DFT results

compound	space group	system	theory	atomic volume [Å^3/atom]
GeSi₂C₂Sn	P3m1, no. 156	-0.8% uniaxial strain along [11-20]	SevenNet-0 (machine-learned potential)	15.5
Sr₂ScNbO₆	Amm2, no. 38	+1.5% biaxial strain in the (010) plane	WC	13.5
Sr₂ZrSnO₆	I4/m, no. 87	+0.75% biaxial strain in the (001) plane	rigid-ion Morse (force field)	13.9
Sn₄Si₄C₅Ge₃	P3m1, no. 156	at 3 GPa	DFT (LDA)	15.9